Calculated properties

When a Bi-for-Y substitution (Bi_{Y}) in bixbyite Y2O3 (charge -3, spin 1/2, on the Y site with 6 O at a mean 2.28 Å, about C1 symmetry, nucleus: O with 3 Y at 2.13 to 2.25 Å, 2.85 Å from the atom with the most spin) is calculated with r2SCAN on HSE06 geometries (remark: this charge is never the stable one; in a test radical the isotropic part was over 25% off the all-electron value), the ¹⁷O A_iso is -52.6 MHz and the axial component of the ¹⁷O hyperfine tensor, (A∥ − A_iso)/2 is -10.6 MHz.
We ran r2SCAN on an O atom (bonded to 2 In and 2 Zn; 3.82 Å from the defect) at interstitial H (charge -1; as a hydroxyl; nearest metals In at 2.7 Å, Zn at 2.7 Å, Ga at 2.8 Å, Zn at 2.8 Å and Zn at 3.3 Å) in amorphous In-Ga-Zn oxide (In:Ga:Zn = 5:1:6) (remark: not checked against measurements; a learned potential made the glass; it may ionize in a larger cell; metals trap two of the electrons, and in HSE06 such forms are almost never as stable as charge +1; without the cell's charged background, about 0.2 eV higher per unit of positive charge; with the core hole its sign may differ) and found that its initial-state O 1s binding energy relative to the average for oxygen in the defect-free film is -0.02 eV and its initial-state O 1s core-level binding energy shift relative to the same atom in the defect-free structure is 0.15 eV.
When the reaction Ti(CH3)Cl3* + AlH3* → Ti(CH3)Cl2* + AlH3Cl* on the Al-terminated Al3Ti(110) surface is calculated with optB88-vdW//rev-vdW-DF2 (remark: this method puts whole depositions too far uphill), the reaction energy for separately adsorbed reactants and products is 0.28 eV.
When gaseous Nb(OEt)5 (name: pentaethoxoniobium) is calculated with G0W0@ωB97X-D3(BJ)//ωB97X-D3(BJ) (remark: not checked against measurements), the ionization energy of occupied level 19, counted from the highest, degenerate levels grouped is 19.8 eV, the ionization energy of occupied level 20, counted from the highest, degenerate levels grouped is 20.0 eV, the ionization energy of occupied level 21, counted from the highest, degenerate levels grouped is 23.7 eV, the ionization energy of occupied level 22, counted from the highest, degenerate levels grouped is 29.6 eV and the ionization energy of occupied level 23, counted from the highest, degenerate levels grouped is 30.1 eV.
We ran ωB97M-V//r2SCAN+rVV10 on CH4 adsorbed on fluorinated rutile GeO2(110), with 5.6 terminal F and 5.6 bridging F per nm² (coverage 0.93 per nm², intact) (remark: not checked against measurements; depends on the slab's thickness) and found that its Ead (negative values indicate attraction to the surface) is -0.16 eV.
We ran TASK on an N vacancy near the interface of SiO2 on Si3N4 (model 2) (layer: amorphous Si3N4, distance from interface 2: 4.9 Å, bonded atoms: 3 Si) (remark: one site in one model; not converged with the cell's size; the same calculation in HSE06 missed its lab check) and found that its effective electron correlation energy, U_eff, of the defect in charge state 0 is -0.63 eV, its effective electron correlation energy, U_eff, of the defect in charge state -1 is 2.27 eV and its effective electron correlation energy, U_eff, of the defect in charge state -2 is -1.16 eV.
We ran rev-vdW-DF2 on the band of the antisymmetric C-H stretch of CH2 bonded to two C (mixed with the antisymmetric C-H stretch of CH3 bonded to C; antisymmetric C-H stretch of CH2 bonded to C and Si; one mode per cell) at the reacting site after the step O-H* + Si(nPr)(OMe)3 → O-Si(nPr)(OMe)2* + MeOH on alpha-cristobalite SiO2 (101) surface carrying 4.9 × 10¹⁴ single silanols/cm² (computational cell 1.6 nm² in area) (remark: not checked against measurements; the product may have lower forms) and found that its per-cell infrared absorption intensity for light polarized normal to the surface is 1.3 km/mol.
When substitutional Hf on an Zn site near the amorphous HfO2/amorphous InGaZn4O7 interface (7.0 Å into the amorphous InGaZn4O7 from interface 1, at a site bonded to 4 O, Fermi level at the VBM of amorphous InGaZn4O7, against hcp Hf and hcp Zn) is calculated with r2SCAN (remark: one site in one model; not checked against measurements), the formation energy, charge state +2 is -8.34 eV.
We ran r2SCAN+rVV10 on Sc-doped m-ZrO2 (P21/c), 12.5 cat% Sc, with 3.12% compensating O vacancies (in-plane cell vectors of the polar phase's (001) plane scaled by -2% biaxial strain, own orientation of lowest energy, one special quasi-random Zr28Sc4O62 cell) and found that its monoclinic angle is 97.9 deg, its volume/cation is 33.90 Å³ and its average biaxial film stress σf (compressive negative) is -10.1 GPa.
We ran RPBE//rev-vdW-DF2 on the reaction CH3NH2* → CH3* + NH2* on Si-terminated Mo5Si3(110) (remark: not checked against measurements) and found that its reaction energy for separately adsorbed reactants and products is -0.93 eV.
When Ca on Ga's site next to a vacancy of Ga in wurtzite GaN (P63mc) (net spin 1 μB at charge +1 and 0 μB at charge 0) is calculated with r2SCAN (remark: the same atoms are lower as another defect; this method missed its lab check), the (+/0) charge transition level above the VBM is 0.46 eV and the donor ionization energy (+/0) is 1.91 eV.
When a Zn atom (bonded to 4 O at 1.96 to 2.07 Å) in amorphous In-Zn mixed oxide with a molar In-to-Zn ratio of 1:5 (quenched sample no. 3, free of defects) is calculated with HSE06 on r2SCAN geometries (remark: such values missed their lab check; a learned potential made the glass), the ⁶⁷Zn quadrupolar coupling constant C_Q is 27.1 MHz.
We ran RPBE on B diffusion along the Σ7 (321)[-111] symmetric tilt grain boundary in bcc W (remark: the same calculation in r2SCAN missed its lab check) and found that its relative energy of substitutional B, referenced to the most stable B state there is 1.80 eV and its relative energy of interstitial B, referenced to the most stable B state there is 0.00 eV.
We ran r2SCAN on an O atom (bonded to 3 Ga; 3.14 Å from the defect) at an O vacancy (charge +2; the missing O was bonded to 3 Ga; nearest metals Ga at 1.8 Å, Ga at 1.9 Å, Ga at 2.6 Å, Ga at 3.2 Å and Ga at 3.3 Å) in amorphous Ga-Zn mixed oxide with a molar Ga-to-Zn ratio of 5:1 (remark: not checked against measurements; a learned potential made the glass; includes a lasting rearrangement of the glass; without the cell's charged background, about 0.2 eV higher per unit of positive charge; with the core hole its sign may differ) and found that its initial-state O 1s binding energy relative to the average for oxygen in the defect-free film is 0.03 eV and its initial-state O 1s core-level binding energy shift relative to the same atom in the defect-free structure is -0.16 eV.
We ran DD-r2SCAN on an As-for-Ga substitution (As_{Ga}) in GaP (spin state with total moment 0 μB for defect charge +2 and 1 μB for defect charge +1) (remark: the same atoms are lower as another defect; such barriers missed their lab check, and real ones can be far lower) and found that its Marcus barrier for electron capture in charge state +2 is 1.92 eV, its classical activation energy for hole capture at charge +1, from the CC diagram is 0.33 eV and its Marcus activation energy for hole capture by the defect in charge state +1 is 0.26 eV.
When the gas-phase dissociative ionization e⁻ + HfCp(NMe2) → Hf(NMe2) + Cp⁺ + 2 e⁻ is calculated with CCSD(T)//ωB97X-D3(BJ) (remark: not checked against measurements), the minimum energy thermochemically required for the reaction at 0 K is 12.56 eV.